Computed values

AlKTe2 in I4/mcm
functional: HSE06 hybrid DFT
calculated band gap: 2.43 eV

defect chalcopyrite HgIn2Te4 in I-4
functional: G₀W₀@r²SCAN (with r²SCAN's spin-orbit coupling added)
calculated least direct gap by G0W0 with spin-orbit coupling: 1.18 eV
calculated excess of the least direct gap over the band gap by G0W0 with spin-orbit coupling: 0.00 eV

Cd5S4Te in I-4, temperature: 600, bands: hse06, doping: 19
functional: Boltzmann transport at a constant relaxation time (r²SCAN's bands fitted to HSE06's, with spin-orbit coupling)
Seebeck coefficient with 10¹⁹ electrons per cm³ at 600 K from the bands alone: -162 μV/K
conductivity mass with 10¹⁹ electrons per cm³ at 600 K: 0.18 mₑ
complexity factor with 10¹⁹ electrons per cm³ at 600 K: 0.8
peak power factor with electrons at 600 K for 10 fs: 4.3 μW/(cm K²)
peak power factor with electrons at 600 K for 10 fs along the best axis: 4.3 μW/(cm K²)
ratio of the best axis's peak power factor with electrons at 600 K to the worst axis's at that doping: 1.0

Ge10Ir4Y5(310) in P4/mbm
functional: r2SCAN meta-GGA
surface energy: 1.42 J/m2

GaSY2(010) in Cmcm
functional: r²SCAN+rVV10
work function: 2.85 eV

Al4Se3 in Pnnm
functional: r²SCAN+rVV10
net magnetic moment: 0.00 μB/atom

MoRu2 in C2/m
functional: r²SCAN, with independent particles
film's extinction coefficient k at 193 nm: 2.89
film's refractive index n at 193 nm: 0.85
thickness for an optical density of 3 at 193 nm: 39 nm

Rh2O3(II)-type Ga2O3
functional: Boltzmann equation in r²SCAN
share of the lattice thermal conductivity that is tunnelling between modes at 300 K by the Boltzmann equation in r2SCAN: 7.00 %
ratio of the best direction's lattice thermal conductivity to the worst's at 300 K by the Boltzmann equation in r2SCAN: 1.13
lattice thermal conductivity in its worst direction at 300 K by the Boltzmann equation in r2SCAN: 8.93 W/(m K)
mean width of the phonons, as a share of their frequency, at 300 K by the Boltzmann equation in r2SCAN: 2.10 %
mean lattice thermal conductivity at 300 K by the Boltzmann equation in r2SCAN: 9.49 W/(m K)
mean lattice thermal conductivity in r2SCAN at 300 K in grains of 20 nm: 4.42 W/(m K)
experiment: Ga2O3 (β, C2/m): thermal conductivity = 21 W/(m K)

Ge4As2Te7 in R-3m
functional: r²SCAN+D4
calculated band gap: 0.15 eV

orthorhombic O5V2 in Pmmn
functional: Boltzmann equation in the hybrid HSE06+D3
ratio of the best direction's lattice thermal conductivity to the worst's at 300 K by the Boltzmann equation in HSE06: 3.90
share of the lattice thermal conductivity that is tunnelling between modes at 300 K by the Boltzmann equation in HSE06: 5.21 %
mean width of the phonons, as a share of their frequency, at 300 K by the Boltzmann equation in HSE06: 2.32 %
lattice thermal conductivity in its worst direction at 300 K by the Boltzmann equation in HSE06: 2.69 W/(m K)
mean lattice thermal conductivity in HSE06 at 300 K: 6.5 W/(m K)
experiment: thermal conductivity = 4.4 W/(m K) (298 K)

MgN6Zr5 in P-3m1
functional: r²SCAN+rVV10
shear modulus: 150 GPa
Young's modulus: 372 GPa

orthorhombic O14P5Y
functional: Boltzmann equation in r²SCAN
share of the lattice thermal conductivity that is tunnelling between modes at 300 K by the Boltzmann equation in r2SCAN: 26.87 %
mean width of the phonons, as a share of their frequency, in r2SCAN at 300 K: 2.2 %